Computed values

crystal, space group, theory, result
NaOsF6, Fm-3m, DFT-r2SCAN, Os 5d electron count per atom (filled states) 4.9; centre of gravity of the occupied Os 5d states with respect to the top of the valence band -4.39 eV; F 2p electron count per atom (filled states) 5.5; centre of gravity of the occupied F 2p states with respect to the top of the valence band -3.99 eV
Mo4O4(PO4)5, Cc, DFT-HSE06, calculated direct band gap 1.43 eV